DFT results

At the PBE level, InAl$_{2}$ in I4/mmm, no. 139 (pressurized to 8 GPa) (remark: doubtful) shows a mean Fermi velocity of 11.77 10⁵ m/s.